Calculated properties

Formula & Space group & System & Method & Remark & Result \\
\hline
SiC & P6_3mc & Ta on the Si sublattice at the C-terminated core of the Frank partial dislocation of vacancy character, 4H polytype, b = 1/4[0001], u = ⟨11-20⟩, stacking-fault plane (0001), lowest-energy core model found, linear defect density 1 per 12.3 Å & r²SCAN & not checked against measurements & (+1/0) transition level above the bulk valence band maximum for the defect at the dislocation core 1.50 eV; (0/-1) transition level above the bulk valence band maximum for the defect at the dislocation core 1.65 eV; charge transition level ε(+1/0) in the bulk, relative to the VBM 2.18 eV \\
monoclinic HfO2 & - & interstitial Ag atom, charge +2, spin 1/2, about Ci symmetry, nucleus: Hf with 7 O at 2.03 to 2.25 Å and 1 Ag at 2.59 Å, 2.59 Å from the atom with the most spin, mean of 2 alike & DD-PBE0 on HSE06 geometries & hardly checked against measurements for such a metal; the isotropic part lacks core polarization & ¹⁷⁷Hf isotropic hyperfine parameter a_iso -9.04 MHz; dipolar ¹⁷⁷Hf hyperfine coupling constant T (A∥ = a_iso + 2T) -0.58 MHz \\
peracetic acid oxidation of the Si–H bond of the Si model cluster Si(SiH3)3–H in aqueous solution & - & extra explicit H2O: 3, etchant: 1 mol/L, mechanism: one-step oxidation & PBE0-D3(BJ)/SMD//B3LYP-D4 & this method missed its lab check; another saddle is lower in this method & largest free energy barrier at 25 °C measured from the reactants or any preceding minimum 125.2 kJ/mol; base-10 logarithm of the per-bond Eyring rate in s⁻¹ at 25 °C and an etchant concentration of 1 mol L⁻¹ -9.1 \\
β-Si3N4(0001) with 6.0 NH2 and 6.0 NH per nm² & - & band of the antisymmetric Si-N stretch of N bonded to Hf and two Si (one mode per cell) at the reacting site after the step N-HfCl2(NH2)* + NH3 → N-HfCl(NH2)2* + HCl (earlier: HfCl4 binds at N-H and loses Cl as HCl, then NH3 replaces the grafted group's Cl with NH2, releasing HCl), 1.5 nm² cell & rev-vdW-DF2 & the product may have lower forms & d_avg of the bonds involved in the stretching mode 1.699 Å \\
Ru & Fm-3m & in tension along [221], other stresses relaxed & GGA-PBEsol & the same calculation in r2SCAN missed its lab check; in r2SCAN an instability sets in before the peak & ideal tensile strength (first maximum of the true stress) 44.5 GPa \\
In4AsP3 & P-43m & interstitial Fe, an ordered alloy & HSE & a lower state may be missing; less sure for a partly filled d or f shell; this method missed its lab check & charge-state transition level (2+/+) referenced to the VBM 0.64 eV; charge-state transition level (2+/+) under the CBM 0.50 eV \\
Ni3Si & Pm-3m & cleavage fracture on (100) planes, L1₂, split between a mixed Ni+Si plane and a pure Ni plane 1.73 Å apart & r²SCAN & r2SCAN probably overstates the clean faces' magnetism & cohesive stress at a rigid separation of 1.05 Å 28.9 GPa; cohesive stress at a rigid separation of 1.4 Å 19.5 GPa; cohesive stress at a rigid separation of 1.9 Å 10.2 GPa; cohesive stress at a rigid separation of 2.6 Å 3.51 GPa; cohesive stress at a rigid separation of 3.6 Å 0.64 GPa \\
zinc-blende-type AlN alloyed with B and La at cation fractions of 4.17% and 4.17%, respectively & - & stress-free, Al44B2La2N48 SQS supercell, one configuration & r²SCAN & not checked against measurements & a lattice parameter 4.391 Å \\